Computed values

crystal; space group; theory; energy below which phonons contribute half of the electrical resistivity at 77 K [meV]
LaRh2Ge2; I4/mmm; r2SCAN; 13